According to TM, KRhF6 (potassium rhodium fluoride) (space group R-3) has a density of states within about 0.2 eV of the Fermi level of 0.581 states/eV per atom, a spin polarisation near the Fermi level of -99.95 % and a largest spin moment on one atom of 1.174 μB. At the LDA+SOC level, Ni3AuAl2 intermetallic (space group P6/mmm) (using the Ni3AuIn2 cell parameters) (remark: doubtful) shows a density of states within about 0.2 eV of the Fermi level of 0.821 states/eV per atom and a largest spin moment on one atom of 0.000 μB. At the hybrid DFT (HSE06) level, YScInN3 (yttrium scandium indium nitride) (space group Imm2) shows a calculated smallest direct gap of 2.718 eV. According to mBEEF, Ta2MoGe2Si4 (space group C2) has a calculated band gap of 0.00 eV.